Simulation summary

Sn4PdCo2 (R-3m) by r²SCAN -> dNN(Co–Sn) 2.56 Å, dNN(Co–Pd) 2.68 Å
PtRh6Fe5 (Cmmm) by r²SCAN -> dNN(Fe–Rh) 2.53 Å, dNN(Rh–Pt) 2.68 Å